MVS predicts that Ge1 Lu1 Ru2 Si1 (I4mm) has an average DOS within approximately ±0.2 eV of the Fermi level of 0.501 states/eV per atom.

MGGAC predicts that O3 Sr1 Ti1 (Amm2) (on the lattice of BaTiO3) has a harmonic mean of the directional hole effective masses of 1.324 m_e.

GGA-PBEsol predicts that Al3 Hf3 Ni2 Rh1 (P-62m) has a frequency of the lowest Γ-point optical mode (negative values denote imaginary frequencies) of 106.1 cm-1.

GGA-PBEsol predicts that Pt3 Ru4 (I4/mmm) has an average DOS within approximately ±0.2 eV of the Fermi level of 0.839 states/eV per atom.

SOGGA predicts that PtNi3S6 (R3) has an average DOS within approximately ±0.4 eV of the Fermi level of 0.579 states/eV per atom.

r2SCAN+SOC gives Hf1 Mo2 N2 (Immm) a volume per atom of 11.9 Å³ per atom.

HSE06+D3 gives InGaTeS (Cm) (Cm order with 50% unlike pairs) an E − E(Pm order, 100% unlike pairs) of 29.96 meV atom⁻¹.

MACE-MPA-0 (machine-learned potential) gives Al2 Ba1 O6 Ti1 (R3) (R3 order with 67% unlike pairs) a G_VRH of 41.39 GPa, a Young's modulus (Voigt–Reuss–Hill average) of 109.5 GPa, a frequency of the highest optical mode at Γ in the computed cell of 706.3 cm-1, an E − E(R-3 order, 67% unlike pairs) of -0.716 meV atom⁻¹, a Poisson's ratio (Voigt–Reuss–Hill average) of 0.323 and an aggregate compressional wave velocity V_P of 6.293 km/s.